DFT results

ScPb2TaO6 (#123), P = 16 GPa; HSE06; calculated electronic band gap: 2.95 eV
ordered Sn0.5Si0.5C2N4 (#215); TM; calculated electronic band gap: 3.93 eV